Formula & Symmetry & experimental value & Method & Remark & Result \\
\hline
ReRb$_{2}$I$_{6}$ & No. 225 & - & SevenNet-l3i5+D3(BJ) (machine-learned potential) & not the ground state & lowest zone-center optical phonon frequency (negative if imaginary) 13.32 cm-1 \\
Zn$_{2}$SiO$_{4}$ & No. 121 & Zn2SiO4 (rhombohedral, R-3): size of the birefringence = 0.02; Zn2SiO4 (willemite): refractive index = 1.691 (natural mineral) & PBEsol & - & lowest zone-center optical phonon frequency (negative if imaginary) 139.5 cm-1; mean electronic dielectric constant ε$_{∞}$ 3.258; n$_{∞}$ (orientational average) 1.805; birefringence Δn (n$_{e}$ − n$_{o}$) -0.007 \\